First-principles data

Within DFT-PBEsol, a tetragonal F6MoSr(110) slab (I4/m) (4.3-Å-thick slab) is found to have a ⟨dNN⟩ of 2.004 Å, a geometric slab thickness excluding atomic radii of 3.757 Å and a minimum distance between any two atoms of 1.888 Å.
a rhombohedral BeS2Se2Zn3(11-20) slab (R3m) (3.8-Å-thick slab) was studied in DFT-HSE06, where its ⟨dNN⟩ equals 2.212 Å, its geometric slab thickness excluding atomic radii equals 2.583 Å and its minimum distance between any two atoms equals 2.013 Å.
Within DFT-PBEsol, a (100)-oriented film of AuBi2In8 (film thickness ~8 Å, plane indexed on the ordered lattice, Sn replacing the outermost In atoms) is found to have a ⟨dNN⟩ of 2.977 Å, a z_max − z_min of the atomic positions of 7.134 Å and a distance from a substituted site to the nearest host atom in the film of 3.107 Å.
A (001)-oriented film of Co4Ge6Sr (film thickness ~8 Å, plane indexed on the ordered lattice, Sn replacing the outermost Ge atoms) was studied in DFT-PBEsol, where its ⟨dNN⟩ equals 2.417 Å, its z_max − z_min of the atomic positions equals 8.562 Å and its distance from a substituted site to the nearest host atom in the film equals 2.623 Å.